pristine (001) facet of C54-type TiSi2, surface Ti atom (bonded to 7 Si, and to O of the adsorbate; 0.1 Å below the adsorbate-free surface's top heavy atom; one of 2 alike) beside reacted SO2 (split into 2 × O (on Si and Ti) and S (on Si and Ti)), adsorbed at a surface density of 0.64 × 10¹⁴ per cm²
functional: PBEsol ΔSCF on r2SCAN+rVV10 geometries
remark: its lab check passed, but had no case like this; the thin slab distorts; the surface is metastable, as it has a lower form; its calibration, in a metal, may not carry over; other products may be lower
core-level Ti 2p3/2 binding energy (from the Fermi level, calibrated to one measured line): 453.83 eV

clean anatase TiO2(101) surface, surface Ti atom (bonded to 5 O, and to F of the adsorbate; 0.8 Å below the adsorbate-free surface's top heavy atom) beside intact adsorbed BF3, adsorbed at a surface density of 0.86 × 10¹⁴ per cm²
functional: r2SCAN ΔSCF on r2SCAN+rVV10 geometries
remark: its lab check passed, but had no case like this; its calibration, in a metal, may not carry over; less sure for a transition metal in a compound
core-level Ti 2p3/2 binding energy (from the vacuum level of the adsorbate-free surface, calibrated to one measured line): 463.64 eV